Simulation summary

Compound  Symmetry  Case  Theory  Remark  Result
Al2NbTi3  #123  -  HSE06 hybrid DFT  -  density of states N(E) averaged over approximately E_F ± 0.2 eV 0.496 states/eV per atom
TaCo  Immm  -  HISS  -  density of states N(E) averaged over approximately E_F ± 0.2 eV 0.472 states/eV per atom; energy relative to the Pnma phase 83.65 meV per atom
Al2Rh3Mo  #123  under uniaxial strain of +1.5% in the [001] direction, other dimensions fixed  DFT-LDA  doubtful: the average over energy may be far from the value at the Fermi level itself, and can even change the other way  density of states N(E) averaged over approximately E_F ± 0.2 eV 0.425 states/eV per atom
WNbGe2Si2  #12  biaxial ε_∥ = +1.6%, (001) plane  r2SCAN meta-GGA  -  density of states N(E) averaged over approximately E_F ± 0.2 eV 0.237 states/eV per atom; E(ε) − E(0) 9.044 meV per atom; average in-plane normal stress (+ tensile, − compressive) 6.228 GPa
RuSn2  I4/mcm  -  r2SCAN meta-GGA  -  density of states N(E) averaged over approximately E_F ± 0.2 eV 0.602 states/eV per atom
211 MAX phase AlNb2C  -  shear strain of +3.6% between the [1-100] and [11-20] directions  optPBE-vdW  -  density of states N(E) averaged over approximately E_F ± 0.2 eV 0.413 states/eV per atom; E(ε) − E(0) 6.197 meV per atom; τ 3.636 GPa
MnFe6  C2/m  -  DFT (PBEsol)  not the ground state; doubtful  density of states N(E) averaged over approximately E_F ± 0.2 eV 1.554 states/eV per atom; spin polarisation near the Fermi level -5.13 %; maximum atom-resolved spin moment 0.774 μ_B
Sc3As2Te  #164  -  LAK  -  density of states N(E) averaged over approximately E_F ± 0.2 eV 0.290 states/eV per atom
CoGe  #191  -  PBEsol+SOC  -  density of states N(E) averaged over approximately E_F ± 0.2 eV 0.465 states/eV per atom
Ni2PdPtMn2  #123  under 6 GPa pressure  LDA (VWN)  -  density of states N(E) averaged over approximately E_F ± 0.2 eV 1.291 states/eV per atom; spin polarisation near the Fermi level -0.52 %; maximum atom-resolved spin moment 3.281 μ_B
Ga2AuPt4La  #166  cell parameters taken from LaPt4CuGa2  r2SCAN meta-GGA  -  density of states N(E) averaged over approximately E_F ± 0.2 eV 0.416 states/eV per atom
Ni2Mg  #227  -  DFT (PBEsol)  -  density of states N(E) averaged over approximately E_F ± 0.2 eV 0.956 states/eV per atom; G_H 72.85 GPa; E_VRH 186.5 GPa; second-order elastic constant C11 217.7 GPa; second-order elastic constant C12 102.9 GPa; second-order elastic constant C44 85.43 GPa
Zn3AuCa  #107  -  DFT-LDA  -  density of states N(E) averaged over approximately E_F ± 0.2 eV 0.464 states/eV per atom
Zn2Pd2AgAu2  #12  -  DFT (PBEsol)  -  density of states N(E) averaged over approximately E_F ± 0.2 eV 0.290 states/eV per atom; G_H 33.94 GPa; E_VRH 94.83 GPa; Poisson's ratio (Voigt–Reuss–Hill average) 0.397; longitudinal wave velocity of the polycrystalline aggregate 3.884 km s⁻¹; polycrystalline shear wave velocity 1.604 km s⁻¹
Ta  #229  -  DFT-LDA  -  density of states N(E) averaged over approximately E_F ± 0.2 eV 1.381 states/eV per atom; average electron speed at the Fermi level 5.909 10⁵ m/s
WTe2  #186  cell parameters taken from PtTe2  DFT-LDA  doubtful: the average over energy may be far from the value at the Fermi level itself, and can even change the other way  density of states N(E) averaged over approximately E_F ± 0.2 eV 0.800 states/eV per atom
ordered VS1.5Se0.5  #156  -  r2SCAN+D3(BJ)  -  density of states N(E) averaged over approximately E_F ± 0.2 eV 0.227 states/eV per atom; spin polarisation near the Fermi level -62.60 %; maximum atom-resolved spin moment 1.008 μ_B
Cu3Mn2  #139  -  DFT (PBEsol)  not the ground state  density of states N(E) averaged over approximately E_F ± 0.2 eV 0.632 states/eV per atom; spin polarisation near the Fermi level -42.70 %; maximum atom-resolved spin moment 3.446 μ_B
CuZr3As  #63  -  DFT-LDA  -  density of states N(E) averaged over approximately E_F ± 0.2 eV 0.851 states/eV per atom
Nb2Ta2CN  #156  -  MS1  -  density of states N(E) averaged over approximately E_F ± 0.2 eV 0.379 states/eV per atom
RhMn5  #38  -  v2-sregTM  -  density of states N(E) averaged over approximately E_F ± 0.2 eV 1.232 states/eV per atom
GaAg2Au2  #127  under uniaxial strain of -3% in the [110] direction, other dimensions fixed  r2SCAN+rVV10  -  density of states N(E) averaged over approximately E_F ± 0.2 eV 0.303 states/eV per atom
Ga3Co2Zr3  #189  -  DFT (PBEsol)  -  density of states N(E) averaged over approximately E_F ± 0.2 eV 0.562 states/eV per atom
Sr2AgGa  R3m  on the lattice of Sr2CuGa  MS-B86bl  -  density of states N(E) averaged over approximately E_F ± 0.2 eV 0.868 states/eV per atom; average electron speed at the Fermi level 3.448 10⁵ m/s
SnAuCu4  #5  -  TM  -  density of states N(E) averaged over approximately E_F ± 0.2 eV 0.268 states/eV per atom
Pt7Si  #225  -  r2SCAN meta-GGA  -  density of states N(E) averaged over approximately E_F ± 0.2 eV 1.029 states/eV per atom
Sn5Ag3  #47  -  AM05  doubtful  density of states N(E) averaged over approximately E_F ± 0.2 eV 0.326 states/eV per atom
NiZr3O  #63  +1% uniaxial strain parallel to [100]  r2SCAN meta-GGA  -  density of states N(E) averaged over approximately E_F ± 0.2 eV 0.672 states/eV per atom; E(ε) − E(0) 1.079 meV per atom; axial stress under uniaxial loading (tensile positive) 2.196 GPa
AlAuW2  #139  -  GW (G₀W₀@PBE)  -  density of states N(E) averaged over approximately E_F ± 0.2 eV 0.592 states/eV per atom; average electron speed at the Fermi level 4.485 10⁵ m/s
CrNbP  #189  -  DFT-LDA  -  density of states N(E) averaged over approximately E_F ± 0.2 eV 0.882 states/eV per atom; maximum atom-resolved spin moment 0.000 μ_B
Zr3Ti3Sn2Pb  P-62m  -  r2SCAN meta-GGA  -  density of states N(E) averaged over approximately E_F ± 0.2 eV 0.615 states/eV per atom
RhTa4  #87  -  DFT (PBEsol)  -  density of states N(E) averaged over approximately E_F ± 0.2 eV 0.674 states/eV per atom